Computed values

[r²SCAN] Yb3AgHg2Ge3 (Amm2): aggregate shear-wave velocity V_S = 1.914 km s⁻¹, Θ_D (elastic) = 227.4 K
[r2SCAN+SOC] (10-10)-oriented HfPdAs surface (P-62m), 23.0 Å thick layer: WF = 3.95 eV
[SCAN+rVV10] Bi2SeO6 (Ccce): effective mass of electrons = 0.47 m_0
[HSE] (11-20)-oriented Hf6NO surface (R-3), 11.0 Å thick layer: calculated band-gap energy = 0.00 eV
[DFT-LDA] (100)-oriented In3Ga2P5 surface (Imm2), 8.0 Å thick layer: electron affinity (EA) = 4.19 eV
[GGA-PBEsol] In4AsSb3 (P3m1), neutral missing indium atom (site 1 of 4), periodic cell with 32 atoms: density of states within about 0.4 eV of the Fermi energy = 0.334 states/eV per atom
[r²SCAN] (101)-oriented Ba3Sr4 surface (I4/mmm), 9.5 Å thick layer: WF = 2.44 eV
[HSE] stannite Cu2ZnGeTe4, iridium-on-copper substitution, substitution level 1/8: calculated energy of the lowest unoccupied state relative to the highest occupied state = 0.000 eV
[r²SCAN] NbW3 (P4_2/mmc), neutral missing niobium atom, periodic cell with 32 atoms: average nearest-neighbor outward relaxation at the defect site = -0.042 Å, largest displacement of a host atom = 0.317 Å
[GGA-PBEsol] KLaSiS4 (P2_1), lead-on-potassium substitution, substitution level 1/4: substitution energy = 3.12 eV
[TPSS] GaS (R-3m), iridium-on-gallium substitution, substitution level 1/14: cell spin magnetic moment = 2 Bohr magnetons, largest local spin magnetic moment μ_spin = 1.006 Bohr magnetons
[DFT-LDA] BaAg3In4 (P4/mmm), neutral missing indium atom, relative to the pure elements, supercell of 32 atoms (remark: doubtful: it includes the strain energy of another functional's geometry): E_form = 1.61 eV